An aluminum atom occupying a hafnium lattice site complexed with an oxygen vacancy (AlHf–VO) in ordered Hf₀.₅Zr₀.₅O₂ [Pc, No. 7] (polar orthorhombic phase, Hf and Zr in alternate (001) planes, charge +2, spin 1/2, on the O site with 2 Hf and 2 Zr at a mean 2.19 Å, about C1 symmetry, nucleus: Hf with 7 O at 2.05 to 2.29 Å, 3.75 Å from the atom with the most spin) was studied in DD-PBE0 on HSE06 geometries, where its spin density integrated over the atom's Voronoi cell equals -0.001 electrons. A manganese atom occupying a silicon lattice site (MnSi) in beta-Si₃N₄ (charge 0, spin 3/2, about Cs symmetry, nucleus: Si with 4 N at 1.69 to 1.74 Å, 2.97 Å from the atom with the most spin, mean of 2 alike) was studied in r2SCAN on HSE06 geometries, where its spin density integrated over the atom's Voronoi cell equals 0.019 electrons. A substitutional boron atom complexed with cobalt in an interstitial position (B_Si–Coᵢ) in diamond cubic Si (charge 0, spin 1, about C3v symmetry, nucleus: Co with 1 B at 2.17 Å and 9 Si at 2.44 to 2.79 Å, part of the defect and with the most spin) was studied in HSE06, where its spin density integrated over the atom's Voronoi cell equals 1.791 electrons, its s-orbital spin population in the atom's PAW sphere equals 0.008 electrons, its atomic p spin population ρp (PAW sphere) equals 0.010 electrons and its d contribution to the site's PAW-sphere spin magnetisation equals 1.779 electrons. Within PBEsol on HSE06 geometries, an oxygen divacancy (VO–VO) in monoclinic HfO₂ [P2₁/c, No. 14] (charge -1, spin 1/2, on the O site with 4 Hf at a mean 2.20 Å and the O site with 4 Hf at a mean 2.20 Å, about Ci symmetry, nucleus: Hf with 7 O at 2.04 to 2.24 Å, 4.05 Å from the atom with the most spin, mean of 2 alike) is found to have a spin density integrated over the atom's Voronoi cell of 0.003 electrons. As on Si's site next to O on C's site in 4H-SiC [P63mc] (4H polytype, charge +2, spin 1/2, on the hexagonal site of C and the quasi-cubic site of Si, about Cs symmetry, nucleus: Si with 4 C at 1.86 to 1.89 Å, 2.97 Å from the atom with the most spin, mean of 2 alike) was studied in DD-PBE0 on HSE06 geometries, where its spin density integrated over the atom's Voronoi cell equals 0.024 electrons. An arsenic atom occupying a silicon lattice site complexed with a carbon atom occupying an oxygen lattice site (AsSi–CO) in low quartz (SiO₂) (charge 0, spin 1/2, about C1 symmetry, nucleus: Si with 3 O at 1.60 to 1.63 Å and 1 C at 1.85 Å, 1.85 Å from the atom with the most spin) was studied in r2SCAN on HSE06 geometries, where its spin density integrated over the atom's Voronoi cell equals 0.021 electrons. Within PBEsol on HSE06 geometries, a boron atom occupying a germanium lattice site complexed with a silicon vacancy (BGe–VSi) in zinc blende Si₀.₅Ge₀.₅ (an ordered alloy, charge -1, spin 1, about C3v symmetry, nucleus: Ge with 3 Si at 2.42 Å, with the most spin, mean of 3 alike) (remark: the ground state is unsure) is found to have a spin density integrated over the atom's Voronoi cell of 0.244 electrons. Within HSE06, a carbon atom occupying a nitrogen lattice site complexed with a nitrogen vacancy (CN–VN) in Si₂N₂O [Cmc2₁, No. 36] (charge +3, spin 1/2, about C1 symmetry, nucleus: Si with 1 O at 1.61 Å and 3 N at 1.71 to 1.74 Å, 4.43 Å from the atom with the most spin) is found to have a spin density integrated over the atom's Voronoi cell of 0.002 electrons, a s-orbital spin population in the atom's PAW sphere of 0.001 electrons and an atomic p spin population ρp (PAW sphere) of 0.001 electrons.